We ran ωB97M-V without VV10//ωB97X-D3(BJ) on gaseous Zn(O2CH) (name: (formato)zinc) and found that its permanent electric dipole moment is 0.53 D. We ran scalar-relativistic ωB97M-V on an isolated pair of neutral Ne atoms (lowest electronic state found, relative to the separate atoms) (remark: the same calculation in r2SCAN missed its lab check on noble gases' repulsion below 80 eV) and found that its potential energy of interaction with the atoms 0.8 Å apart is 66.04 eV, its potential energy of interaction with the atoms 0.9 Å apart is 50.37 eV, its potential energy of interaction with the atoms 1 Å apart is 36.04 eV, its potential energy of interaction with the atoms 1.1 Å apart is 23.70 eV, its potential energy of interaction with the atoms 1.2 Å apart is 15.08 eV and its potential energy of interaction with the atoms 1.3 Å apart is 9.528 eV. We ran transition-state theory on rev-vdW-DF2//r2SCAN+rVV10 on the reaction [C5HF6O2]* + HfCp(NMe2)3 → NMe2* + [C5HF6O2]Hf(C5H5)(NMe2)2* (HfCp(NMe2)3 = (cyclopentadienyl)tris(dimethylamido)hafnium) at a full inhibitor layer of hexafluoroacetylacetone (enol) (bound by Hhfac → C5HO2F6* + ½ H2; 2.7 per nm²) on bare Cu(111) (1.48 nm² cell, gas at 10 Pa) (remark: not checked against measurements; from a constrained structure, not a true saddle; the final products' energy is unknown; with estimated vibrations) and found that its log10 of the net rate per site in s⁻¹ at 150 °C, ignoring competing reactions is -23.3, its log10 of the net rate per site in s⁻¹ at 250 °C, ignoring competing reactions is -19.3 and its log10 of the net rate per site in s⁻¹ at 350 °C, ignoring competing reactions is -16.6. When a substrate-free layer, 1.12 nm thick, parallel to the (111) plane of ruthenium aluminide (space group Pm-3m) (thickness 13 atomic layers, two Al-terminated surfaces, plus an ordered top-side N adlayer, areal density 6.5 at./nm², T = 300 K, I ∥ [1-21]) is calculated with r2SCAN meta-GGA (remark: not checked against measurements; the adsorbed layer is unstable against desorbing as molecules), the ballistic conductance per unit width is 8.93 G₀/nm, the Sharvin conductance per unit area is 0.618 ×10¹⁵ S/m², the ratio of ballistic conductance per cross-sectional area to that of the bulk is 0.452, the ratio of electrical conductivity to that of the bulk for a common constant relaxation time is 0.208 and the ballistic conductance normalized to the clean-film value in the same crystallographic direction is 0.848. We ran CCSD(T)//ωB97X-D3(BJ) on the NO⁺ + W + 2e⁻ fragmentation channel of gas-phase W(NO) under electron ionization (remark: not checked against measurements; some of this molecule's thresholds have a large triples correction; a ground state's spin is unsure) and found that its reaction threshold energy from thermochemistry at 0 K is 12.12 eV. When the reaction Mo(CO)6 → Mo(CO)5* + CO at a full inhibitor layer of pivalic acid (bound by tBuCOOH + OH* → C5H9O2* + H2O; 3.6 per nm²) on non-crystalline Al2O3 with 7.2 surface OH groups per square nanometer (1.11 nm² of surface per supercell) is calculated with optB88-vdW//r2SCAN+rVV10 (remark: not checked against measurements; from a constrained structure, not a true saddle; one patch of a glass that a learned potential made; the slab has a lower form), the saddle-point energy relative to the isolated reactants is 5.50 eV and the Ea from the adsorbed state is 6.00 eV. When the aqueous oxidation of the Ge-Si bond of Ge(SiH3)(OH)2-SiH3 (a cluster model of SiGe) by HO2⁻ (4 further explicit waters, etchant at 1 mol/L, multistep oxidation) is calculated with B3LYP-D4/C-PCM (remark: this method missed its lab check; ωB97M-V's barriers for Ge and SiGe are far above those from measured etch rates), the free energy rise between the two structures that determine the ωB97M-V barrier (25 °C) is 9.9 kJ/mol. When SiClF* on Si-terminated IrSi(011) (setting with b < a < c) is calculated with rev-vdW-DF2, the shortest Si-Ir distance (adsorbate Si, surface Ir) is 2.33 Å, the d(F–Si) in the adsorbate is 1.61 Å and the d(Si–Cl) in the adsorbate is 2.09 Å.